Q: What does binary-encounter-Bethe (BEB) theory on Hartree-Fock orbitals with an ωB97M-V threshold give for gaseous CoFCl (name: chlorofluorocobalt) (remark: not checked against measurements; Hartree-Fock's electronic state may differ from DFT's)?
A: The electron-impact ionization rate coefficient (Maxwellian electrons, kT = 2 eV) is 1.3e-16 m³/s, the electron-impact ionization rate coefficient (Maxwellian electrons, kT = 3 eV) is 1.2e-15 m³/s, the electron-impact ionization rate coefficient (Maxwellian electrons, kT = 5 eV) is 8.4e-15 m³/s and the electron-impact ionization rate coefficient (Maxwellian electrons, kT = 10 eV) is 4.6e-14 m³/s.

Task: estimate the binary-encounter-Bethe (BEB) theory on Hartree-Fock orbitals with an ωB97M-V threshold result for gaseous CN (name: cyano radical) (remark: not checked against measurements).
Answer: electron-impact ionization rate coefficient (Maxwellian electrons, kT = 2 eV) 1.5e-17 m³/s, electron-impact ionization rate coefficient (Maxwellian electrons, kT = 3 eV) 2.3e-16 m³/s, electron-impact ionization rate coefficient (Maxwellian electrons, kT = 5 eV) 2.3e-15 m³/s and electron-impact ionization rate coefficient (Maxwellian electrons, kT = 10 eV) 1.6e-14 m³/s

Task: estimate the binary-encounter-Bethe (BEB) theory on Hartree-Fock orbitals with an ωB97M-V threshold result for gaseous Bi(SH) (name: (sulfanyl)bismuth) (remark: not checked against measurements).
Answer: electron-impact ionization rate coefficient (Maxwellian electrons, kT = 2 eV) 8.7e-16 m³/s, electron-impact ionization rate coefficient (Maxwellian electrons, kT = 3 eV) 5e-15 m³/s, electron-impact ionization rate coefficient (Maxwellian electrons, kT = 5 eV) 2.4e-14 m³/s and electron-impact ionization rate coefficient (Maxwellian electrons, kT = 10 eV) 9.2e-14 m³/s

Task: estimate the binary-encounter-Bethe (BEB) theory on Hartree-Fock orbitals with an ωB97M-V threshold result for gaseous Hf(MeCp)Me (name: methyl(methylcyclopentadienyl)hafnium) (remark: not checked against measurements; Hartree-Fock's electronic state may differ from DFT's; spin-contaminated).
Answer: electron-impact ionization rate coefficient (Maxwellian electrons, kT = 2 eV) 2.4e-15 m³/s, electron-impact ionization rate coefficient (Maxwellian electrons, kT = 3 eV) 1.1e-14 m³/s, electron-impact ionization rate coefficient (Maxwellian electrons, kT = 5 eV) 4.8e-14 m³/s and electron-impact ionization rate coefficient (Maxwellian electrons, kT = 10 eV) 1.9e-13 m³/s

Task: estimate the binary-encounter-Bethe (BEB) theory on Hartree-Fock orbitals with an ωB97M-V threshold result for gaseous CClBr2I (name: dibromochloroiodomethane) (remark: not checked against measurements).
Answer: electron-impact ionization rate coefficient (Maxwellian electrons, kT = 2 eV) 5.5e-16 m³/s, electron-impact ionization rate coefficient (Maxwellian electrons, kT = 3 eV) 4.5e-15 m³/s, electron-impact ionization rate coefficient (Maxwellian electrons, kT = 5 eV) 2.8e-14 m³/s and electron-impact ionization rate coefficient (Maxwellian electrons, kT = 10 eV) 1.3e-13 m³/s

Task: estimate the binary-encounter-Bethe (BEB) theory on Hartree-Fock orbitals with an ωB97M-V threshold result for gaseous SnS2 (name: tin disulfide) (remark: not checked against measurements).
Answer: electron-impact ionization rate coefficient (Maxwellian electrons, kT = 2 eV) 5.5e-16 m³/s, electron-impact ionization rate coefficient (Maxwellian electrons, kT = 3 eV) 4.1e-15 m³/s, electron-impact ionization rate coefficient (Maxwellian electrons, kT = 5 eV) 2.3e-14 m³/s and electron-impact ionization rate coefficient (Maxwellian electrons, kT = 10 eV) 1e-13 m³/s

Q: What does binary-encounter-Bethe (BEB) theory on Hartree-Fock orbitals with an ωB97M-V threshold give for gaseous RuO(OH) (name: hydroxooxoruthenium) (remark: not checked against measurements; Hartree-Fock's electronic state may differ from DFT's; a ground state's spin is unsure)?
A: The electron-impact ionization rate coefficient (Maxwellian electrons, kT = 2 eV) is 1.8e-16 m³/s, the electron-impact ionization rate coefficient (Maxwellian electrons, kT = 3 eV) is 1.4e-15 m³/s, the electron-impact ionization rate coefficient (Maxwellian electrons, kT = 5 eV) is 9.5e-15 m³/s and the electron-impact ionization rate coefficient (Maxwellian electrons, kT = 10 eV) is 5.1e-14 m³/s.

Task: estimate the binary-encounter-Bethe (BEB) theory on Hartree-Fock orbitals with an ωB97M-V threshold result for gaseous SiH(NH2)2 (name: diamidohydridosilicon) (remark: not checked against measurements).
Answer: electron-impact ionization rate coefficient (Maxwellian electrons, kT = 2 eV) 6.2e-16 m³/s, electron-impact ionization rate coefficient (Maxwellian electrons, kT = 3 eV) 3.2e-15 m³/s, electron-impact ionization rate coefficient (Maxwellian electrons, kT = 5 eV) 1.6e-14 m³/s and electron-impact ionization rate coefficient (Maxwellian electrons, kT = 10 eV) 6.9e-14 m³/s

Task: estimate the binary-encounter-Bethe (BEB) theory on Hartree-Fock orbitals with an ωB97M-V threshold result for gaseous HfF4(CO) (name: carbonyltetrafluorohafnium) (remark: not checked against measurements; its ionization threshold is unsure; Hartree-Fock's electronic state may differ from DFT's).
Answer: electron-impact ionization rate coefficient (Maxwellian electrons, kT = 2 eV) 1.2e-17 m³/s, electron-impact ionization rate coefficient (Maxwellian electrons, kT = 3 eV) 2.6e-16 m³/s, electron-impact ionization rate coefficient (Maxwellian electrons, kT = 5 eV) 3.6e-15 m³/s and electron-impact ionization rate coefficient (Maxwellian electrons, kT = 10 eV) 3.3e-14 m³/s

Task: estimate the binary-encounter-Bethe (BEB) theory on Hartree-Fock orbitals with an ωB97M-V threshold result for gaseous TiCp(OMe)3 (name: (cyclopentadienyl)trimethoxotitanium) (remark: not checked against measurements; Hartree-Fock's electronic state may differ from DFT's).
Answer: electron-impact ionization rate coefficient (Maxwellian electrons, kT = 2 eV) 5.9e-16 m³/s, electron-impact ionization rate coefficient (Maxwellian electrons, kT = 3 eV) 4.5e-15 m³/s, electron-impact ionization rate coefficient (Maxwellian electrons, kT = 5 eV) 3e-14 m³/s and electron-impact ionization rate coefficient (Maxwellian electrons, kT = 10 eV) 1.6e-13 m³/s

Q: What does binary-encounter-Bethe (BEB) theory on Hartree-Fock orbitals with an ωB97M-V threshold give for gaseous Mn(MeCp) (name: (methylcyclopentadienyl)manganese) (remark: not checked against measurements; Hartree-Fock's electronic state may differ from DFT's)?
A: The electron-impact ionization rate coefficient (Maxwellian electrons, kT = 2 eV) is 1.6e-15 m³/s, the electron-impact ionization rate coefficient (Maxwellian electrons, kT = 3 eV) is 7.8e-15 m³/s, the electron-impact ionization rate coefficient (Maxwellian electrons, kT = 5 eV) is 3.4e-14 m³/s and the electron-impact ionization rate coefficient (Maxwellian electrons, kT = 10 eV) is 1.4e-13 m³/s.

Task: estimate the binary-encounter-Bethe (BEB) theory on Hartree-Fock orbitals with an ωB97M-V threshold result for gaseous Rh(iPr-amd)(CO)2 (name: dicarbonyl(N,N'-diisopropylacetamidinato)rhodium) (remark: not checked against measurements; Hartree-Fock's electronic state may differ from DFT's).
Answer: electron-impact ionization rate coefficient (Maxwellian electrons, kT = 2 eV) 9e-16 m³/s, electron-impact ionization rate coefficient (Maxwellian electrons, kT = 3 eV) 6.2e-15 m³/s, electron-impact ionization rate coefficient (Maxwellian electrons, kT = 5 eV) 3.9e-14 m³/s and electron-impact ionization rate coefficient (Maxwellian electrons, kT = 10 eV) 2.1e-13 m³/s